First-principles data

We ran DFT-HSE06 on Ca2BN2 (C2/m) and found that its theoretical minimum direct band gap is 0.76 eV. When MnKRbCl5 (P4/nmm) is calculated with PBEsol+DMFT at 600 K, the relative spectral weight of the magnetic ions at the poorer edge of that gap is 42 %. When CsSb2Se4 (P-1) is calculated with DFT-r2SCAN, the density is 4.98 g/cm3, the E_hull (compound itself excluded from the hull) is -15 meV per atom and the energy of cohesion is 2.88 eV/atom. When NiGdC2 (Amm2) is calculated with DFT-r2SCAN, the shear modulus G is 100 GPa and the elastic modulus (E) is 249 GPa. We ran DFT-HSE06 on (NH4)2B4O7·2H2O (Fdd2) and found that its theoretical minimum direct band gap is 6.44 eV. We ran r2SCANh on HfTl2TeO6 (Fm-3m) and found that its mean atomic volume is 13.3 Å³/atom. We ran DFT-r2SCAN on Cd3Ni4Mg13Sm4 (Amm2) (NSP calculation) and found that its density is 4.80 g/cm3 and its total DOS at the Fermi energy is 0.527 per eV per atom. We ran rev-vdW-DF2 on Th2AsP2 (P4/nmm) and found that its mean atomic volume is 23.9 Å³/atom. When ZnBe5Zr3 (Amm2) is calculated with DFT-r2SCAN, the theoretical bandgap is 0.00 eV. When CoFe3ZrP2 (Amm2) is calculated with DFT-r2SCAN, the mean atomic volume is 12.6 Å³/atom. When AlInSi2O6 (P21) is calculated with DFT-r2SCAN, the enthalpy of formation is -2.76 eV/atom. When Ba2BeBiN (P42/m) is calculated with DFT-HSE06, the theoretical minimum direct band gap is 0.65 eV. In experiments on YMnO3 (hexagonal, P63cm), the saturation moment per atom is 0.04 μB (in a saturating field, average per Mn over oxygen-deficient strained film on Al2O3 with coexisting ferromagnetic and antiferromagnetic regions, SQUID magnetometry). When orthorhombic yttrium manganate (Pnma) is calculated with DFT-PBE, the net spin moment is 0.00 μB/atom. When GdLiSe2 (R-3m) is calculated with DFT-r2SCAN, the net spin moment is 0.00 μB/atom. We ran optB86b-vdW on PdBa2Br2 (P-3m1) and found that its net spin moment is 0.00 μB/atom. When ScAgTl2F6 (P-4m2) is calculated with DFT-r2SCAN, the mean atomic volume is 18.1 Å³/atom.